First-principles data

Crystal  Space group  System  Method  Remark  Result
TiWMn₄  F-43m  neutral V_Ti center, 24-atom cell, chemical potentials of the pure elements  DFT-LDA  doubtful: it includes the strain energy of another functional's geometry  formation enthalpy 4.19 eV
HfZr₃CN₃  P4mm  (110) face, film thickness 4.6 Å  DFT (PBEsol)  -  WF 2.50 eV
IrCu₂  P-3m1  -  r2SCAN meta-GGA  -  atomic volume 12.7 Å3/atom
Y3NiIn3Sn2  P-62m  -  DFT (PBEsol)  -  lowest q = 0 optical phonon frequency ν_opt (minus sign if imaginary) 80.72 1/cm
Hf₂ZrC₂N  P3m1  (11-20) face, film thickness 6.5 Å  r2SCAN+SOC  -  DOS within ~0.2 eV of EF 0.482 states/eV per atom
TaNbW₂  F-43m  Zr_Ta center, 12.5% Zr-doped  DFT (PBEsol)  -  DOS within ~0.4 eV of EF 0.724 states/eV per atom
MnAuAg  I4mm  (100) face, film thickness 8.3 Å  r2SCAN meta-GGA  -  net magnetization 1.49 μB/atom
Ga₅Al₃N₆As₂  P3m1  S_As center (next to 4 Ga), 1/6 substitution  r2SCAN+SOC  -  DOS within ~0.4 eV of EF 0.074 states/eV per atom
HfTi₂N  Cmmm  (100) face, film thickness 11.4 Å  WC  doubtful: it includes the strain energy of another functional's geometry  surface energy γ 2.12 J m⁻²
LaRhIn  P-62m  (10-10) face, film thickness 19.6 Å  MS0  doubtful: it includes the strain energy of another functional's geometry  surface energy γ 1.06 J m⁻²
NiPtAg₄Cu₁₀  Pm  -  EAM (force field)  -  atomic volume 13.5 Å3/atom
W₈Ru₆CoNi  Cmmm  -  DFT (PBEsol)  -  calculated bandgap 0.00 eV